formula; case; theory; remark; result
H–O bond cleavage in adsorbed OH on Ru(101̄5), leaving H* and O*; -; harmonic transition-state theory on RPBE//rev-vdW-DF2; -; "lg(k_fwd/s⁻¹) at 200 °C 4.0; lg(k_fwd/s⁻¹) at 300 °C 5.6; lg(k_fwd/s⁻¹) at 400 °C 6.7; log10(k_rev/s⁻¹) at 300 °C, per site at unit coverages 2.0"
scission of surface-bound CH₃OH into surface-bound CH₃ and OH on Ir(111) predosed with F to 13.6 atoms/nm²; 1.03 nm² cell; harmonic transition-state theory on RPBE//rev-vdW-DF2; only an estimate, as no saddle converged; "lg(k_fwd/s⁻¹) at 200 °C -3.6; lg(k_fwd/s⁻¹) at 300 °C -0.8; lg(k_fwd/s⁻¹) at 400 °C 1.2; log10(k_rev/s⁻¹) at 300 °C, per site at unit coverages 6.9"
C2(ads) → 2 C(ads) on Mo(111); -; harmonic transition-state theory on r2SCAN+rVV10//rev-vdW-DF2; the same calculation in rev-vdW-DF2 missed its lab check on barriers; "lg(k_fwd/s⁻¹) at 200 °C -9.3; lg(k_fwd/s⁻¹) at 300 °C -5.4; lg(k_fwd/s⁻¹) at 400 °C -2.7; log10(k_rev/s⁻¹) at 300 °C, per site at unit coverages 1.6"
Rh(111) surface reaction step Al(CH₃)₂(s) + RhCl₃(s) → Al(CH₃)₂Cl(s) + RhCl₂(s), with (s) denoting an adsorbed surface species; -; harmonic transition-state theory on RPBE//rev-vdW-DF2; "close to its periodic image, so may depend on the cell's size; only an estimate, as no saddle converged"; "log10 k_fwd (s⁻¹ per site, unit coverages) at 200 °C 8.8; log10 k_fwd (s⁻¹ per site, unit coverages) at 300 °C 9.3; log10 k_fwd (s⁻¹ per site, unit coverages) at 400 °C 9.7; log10(k_rev/s⁻¹) at 300 °C, per site at unit coverages 10.0"
the reaction AlI4* → AlI3* + I* on Al/Sc-terminated Al3Sc(111); -; harmonic transition-state theory on rev-vdW-DF2; "this method missed its lab check on barriers; further bonds break past the saddle"; "lg(k_fwd/s⁻¹) at 200 °C 10.6; lg(k_fwd/s⁻¹) at 300 °C 11.0; lg(k_fwd/s⁻¹) at 400 °C 11.2; log10(k_rev/s⁻¹) at 300 °C, per site at unit coverages 1.3"